At the DFT-r2SCAN level, Ca2PdPtZn (Imm2) shows a 44 component of the elastic stiffness tensor in Voigt notation of 23.2 GPa, a 55 component of the elastic stiffness tensor in Voigt notation of 42.9 GPa and a 66 component of the elastic stiffness tensor in Voigt notation of 27.2 GPa.